Within r2SCAN+U, paralammerite (Cu3(AsO4)2) is found to have a mean Bader effective charge QB of Cu of 1.31 e, a mean Bader effective charge QB of As of 2.85 e and a mean Bader effective charge QB of O of -1.20 e.
Within r2SCAN+rVV10 shifted to the HSE06 gap, monoclinic K2Hg2Te2S (C2/m) is found to have a calculated absorption edge offset above Eg of 0.24 eV, a direct absorption edge (α = 10 μm⁻¹) of 1.79 eV, an absorption coefficient at 589 nm from direct transitions of 17 per μm and an ideal solar cell efficiency η (thickness L = 0.5 μm, direct absorption) of 25.3 %.